Simulation summary

Task: estimate the r2SCAN+U result for Li3Ni2O2F3 (I4/mmm).
Answer: calculated band gap 3.58 eV

Q: What does GW (G0W0@r2SCAN) give for lithium metatitanate (Imm2, No. 44)?
A: The calculated band gap is 4.79 eV.